DFT results

crystal, space group, system, method, remark, result
PdAuBi4(010), P21/c, 3.4 Å thin film, r2SCAN+SOC, doubtful: it includes the strain energy of another functional's geometry, surface energy 0.43 J/m2
MgZnIn4O8, R3m, "neutral V(O) defect (next to 3 In and 1 Zn), supercell size: 28 atoms, reference: pure elements", DFT (r2SCAN), -, formation energy 4.48 eV
tetragonal lanthanum niobate(101), -, 4.9 Å thin film, hybrid DFT (HSE06), -, electron affinity 1.93 eV
Mg3Au2Zn4, C2/m, "Cd substituting for Zn (next to 2 Au, 6 Mg and 2 Zn), 1 in 16", DFT-PBEsol, -, substitution energy 0.01 eV
Pt3Al, Pm-3m, "Pd substituting for Pt, 1 in 24", MACE-MPA-0 (machine-learned potential), -, substitution energy 0.10 eV
Mg3Zn2In(110), P4/mmm, 9.2 Å thin film, MS-B86bl, doubtful: it includes the strain energy of another functional's geometry, surface energy 0.73 J/m2
indium vanadate-I, -, "Ta(V) defect (site 1 of 2), substituted fraction x = 1/4", hybrid DFT (HSE06), -, lattice constant a 10.32 Å; lattice constant b 9.436 Å; lattice constant c 7.179 Å; mean distance from the doped site to its 4 nearest neighbours 1.855 Å; change in volume per atom 1.118 %
Ga8Te3Se5, Cm, "sheet, 1 layer", PBEsol+D3, doubtful: it includes the strain energy of another functional's geometry, formation energy -0.38 eV/atom
Ca2NiO4, Fd-3m, -, PBEsol+SOC, -, magnetic moment 0.57 μB/atom
Ti2WCuAl8, Amm2, "Hg(Al) defect (next to 6 Al, 2 Cu, 2 Ti and 2 W), substituted fraction x = 1/24", BEEF-vdW, -, density of states within about 0.4 eV of the Fermi level 0.427 states/eV per atom
Nb7Rh, R-3m, -, DFT (r2SCAN), -, density of states within about 0.4 eV of the Fermi level 0.858 states/eV per atom
MgAu14Al, P4/mmm, "neutral Mg-on-Au antisite (site 4 of 5), 32-atom cell", DFT (r2SCAN), -, mean outward shift of the defect site's first shell of neighbours -0.015 Å; largest shift of a host atom 0.124 Å